Calculations on the recoil ejection of F from the surface of slab of Si(100)-(2×1) with the dimer atoms capped by one OH each along one side of the row and one H each along the other, and 3.4 OH per nm² subsequently exchanged for F (individual trajectory of fluorine recoiling perpendicularly outward from the very top of the slab, initial kinetic energy 6.816 eV, 1 F–Si bond to the surface, 0 K, 1.18 nm² cell) with r2SCAN molecular dynamics yield a kinetic energy of F along the surface normal at t = 6.76 fs of 5.23 eV, a kinetic energy of F along the surface normal at t = 14.86 fs of 3.35 eV, a kinetic energy of F along the surface normal at t = 23.86 fs of 2.12 eV, a kinetic energy of F along the surface normal at t = 35.86 fs of 1.35 eV, a kinetic energy of F along the surface normal at t = 50.86 fs of 0.93 eV and a kinetic energy of F along the surface normal at t = 67.36 fs of 0.73 eV.